First-principles data

Ni4Zn [#166] by DFT-PBEsol -> V/N 10.8 A^3/atom
F3LiMoNa2O3 [#146] by DFT-PBEsol -> V/N 12.4 A^3/atom